DFT results

According to the study of doping limits (r²SCAN, against HSE06's band edges), Ca3PbSn4O12 in No. 6 has an n-type doping limit (E_CBM − EF) of 0.23 eV.
At the r²SCAN+D4 level, a (11-20)-oriented LiTa2S6 surface in No. 162 shows a γ_surf of 0.22 J/m^2.
At the r²SCAN+rVV10 level, In4SbP3 in I-42m shows a mean atomic volume of 27.5 Å^3/atom.
At the DFT (r2SCAN) level, LaBiOS2 in P21/m shows a heat of formation of -1.95 eV atom⁻¹.
According to r²SCAN+rVV10, KZnAs in No. 129 has a net spin moment of 0.00 μB/atom.
At the rev-vdW-DF2 level, Hf2TeI2 in No. 160 shows a mean atomic volume of 27.3 Å^3/atom.
According to DFT (r2SCAN), Ru7RhB16 in Imm2 has a mean atomic volume of 9.0 Å^3/atom.
According to DFT (r2SCAN), CsZr6C4Sb3 in R-3m (remark: the magnetic order is undecided) has a net spin moment of 0.07 μB/atom.
At the DFT (r2SCAN) level, Zr5Ge2 in No. 15 shows a shear modulus μ of 46 GPa and a Young modulus of 122 GPa.
According to r²SCAN+rVV10, K2ZrSnTe4 in No. 13 has a net spin moment of 0.00 μB/atom.
According to r²SCAN+rVV10, Li2MgSiTe3Se in No. 8 has an incompressibility of 33 GPa.
According to DFT (r2SCAN), Ba23HgSb8(BO3)8 in No. 156 has a shear modulus μ of 24 GPa and a Young modulus of 61 GPa.
According to DFT (r2SCAN), a (0001)-oriented TiTa4N3 surface in No. 166 has a γ_surf of 2.71 J/m^2.
According to DFT (r2SCAN), the (11-20) surface of Ba4CuZn3Si19 in R3c has a γ_surf of 0.95 J/m^2.
According to a hydrogen-like model (on r²SCAN's band mass), Cl on S's site in Cd4Se3S in P-43m (remark: a hydrogen-like estimate) has an EC − ED of 0.02 eV and a distance of the deepest charge transition level from the closer band edge of 0.02 eV.
According to DFT (r2SCAN), BaTi8NbGa26AlO5 in No. 107 has a calculated band-gap energy of 0.00 eV.
At the DFT (r2SCAN) level, the (001) surface of Zr4ON in I41md shows a γ_surf of 2.12 J/m^2.
According to DFT (r2SCAN), CoSi3P3 in Cm has a clamped-ion permittivity ε∞ computed with the r2SCAN functional of 16.29.
At the r²SCAN+rVV10 level, Cs6SbTe5O11F7 in No. 2 shows a heat of formation of -1.96 eV atom⁻¹.
At the DFT (r2SCAN) level, Li3LaAs2 in No. 31 shows a shear modulus μ of 22 GPa and a Young modulus of 57 GPa.
At the DFT (r2SCAN) level, RbHf7N8 in No. 166 shows a theoretical density of 11.90 g cm⁻³, an energy relative to competing phases of 37 meV atom⁻¹, a cohesive energy of the solid of 6.97 eV atom⁻¹ and a DOS at EF of 0.21 per eV per atom.
At the r²SCAN+rVV10 level, Mg2Hg8SeS9 in No. 115 shows a calculated band-gap energy of 0.22 eV.
At the r²SCAN+rVV10 level, TaNF2 in No. 187 shows a shear modulus μ of 50 GPa and a Young modulus of 120 GPa.
According to DFT (r2SCAN), MgZn2As2 in No. 137 has a heat of formation of -0.39 eV atom⁻¹.